Calculated properties

formula  space group  case  theory  remark  result
trigonal Sn3Ge4C  P3m1  +2% strain along [0001], no Poisson relaxation  PET-OMAD-S (machine-learned potential)  without LO-TO splitting  highest zone-center phonon 556 cm⁻¹
hexagonal TiRuAl2  P-6m2  -  PET-OMAD-S (machine-learned potential)  -  formation energy -0.31 eV per atom
Sc3C2  P-3m1  -  HSE  -  density of states within about 0.2 eV of the Fermi level 0.217 states/eV per atom
hexagonal PdCu2Sn2  P-6m2  -  GGA-PBEsol  -  lowest optical phonon at the zone centre (negative if imaginary) 39.16 cm⁻¹
orthorhombic Ba2SrCdS4  Cmmm  -  mTASK  -  electron effective mass 0.40 electron masses
orthorhombic Rb2PdF3Cl  Amm2  -  HSE  -  calculated band gap 3.72 eV
Hf4SiP  I422  -  WC  -  formation energy -0.93 eV per atom
Sc2CSb  P63/mmc  -  r²SCAN+SOC  -  volume 18.0 Å³ per atom